Cu₂CdIn₂Se₅ (Cm, #8) by r²SCAN -> r2SCAN electron-phonon coupling constant λ at a doping of 0.05 holes per atom 0.133, logarithmic average frequency of the Eliashberg function α²F(ω) from r2SCAN with 0.05 doped holes per atom 8.7 meV, T_c (anisotropic, r2SCAN, 0.05 holes/atom) 0.0 K, SC transition temperature (r2SCAN, hole-doped, 0.05 h⁺/atom) 0.0 K
CuAu-I InAlAs₂ by r²SCAN -> r2SCAN electron-phonon coupling constant λ at a doping of 0.05 holes per atom 0.259, logarithmic average frequency of the Eliashberg function α²F(ω) from r2SCAN with 0.05 doped holes per atom 14.6 meV, T_c (anisotropic, r2SCAN, 0.05 holes/atom) 0.0 K, SC transition temperature (r2SCAN, hole-doped, 0.05 h⁺/atom) 0.0 K